First-principles data

Task: estimate the DFT-r2SCAN result for MgAgF6 (space group No. 163).
Answer: ratio of bulk to shear moduli (K/G) 1.67, longitudinal wave velocity 4.41 km/s, shear wave velocity 2.54 km/s, Debye sound velocity vD 2.82 km/s, Debye temperature TD 365 K and amorphous limit of the lattice thermal conductivity 1.0 W m⁻¹ K⁻¹

Task: estimate the DFT-r2SCAN result for RuCo3La2As4 (space group No. 115).
Answer: largest sphere-integrated spin magnetic moment 0.96 Bohr magnetons